Crystal & Symmetry & Method & Result \\
\hline
ZrY$_{6}$O$_{12}$ & R$\bar{3}$, No. 148 & r²SCAN+rVV10 & ρ 5.21 g/cm^3; E$_{hull}$ (compound itself excluded from the hull) 77 meV per atom; cohesive energy 7.13 eV per atom \\
TaGa$_{4}$Zn$_{8}$Sb$_{3}$N$_{16}$ & P1, No. 1 & HSEsol & ρ 6.73 g/cm^3; E$_{hull}$ (compound itself excluded from the hull) 21 meV per atom \\
Lu$_{2}$O$_{2}$Te & Pnma, No. 62 & DFT (r2SCAN) & ρ 9.12 g/cm^3; E$_{hull}$ (compound itself excluded from the hull) -72 meV per atom; cohesive energy 6.49 eV per atom \\
BaSrZr2O6 & Pmn21 & DFT (r2SCAN) & ρ 5.81 g/cm^3; E$_{hull}$ (compound itself excluded from the hull) 13 meV per atom; cohesive energy 6.81 eV per atom \\
Cs3Zr7BCl20 & R-3c & r²SCAN+rVV10 & ρ 3.64 g/cm^3; E$_{hull}$ (compound itself excluded from the hull) 1 meV per atom; cohesive energy 4.71 eV per atom \\
MgCuLiSiO$_{4}$ & Pc, No. 7 & DFT (r2SCAN) & ρ 3.65 g/cm^3; E$_{hull}$ (compound itself excluded from the hull) 105 meV per atom; cohesive energy 5.27 eV per atom \\
Be$_{2}$VC$_{2}$ & P$\bar{3}$m1, No. 164 & DFT (r2SCAN) & ρ 4.04 g/cm^3; cohesive energy 5.83 eV per atom; N(E$_{F}$) 0.236 per eV per atom \\
Ti$_{5}$Sc$_{2}$O$_{13}$ & Cmcm, No. 63 & DFT (r2SCAN) & ρ 3.76 g/cm^3; E$_{hull}$ (compound itself excluded from the hull) 19 meV per atom; cohesive energy 6.86 eV per atom \\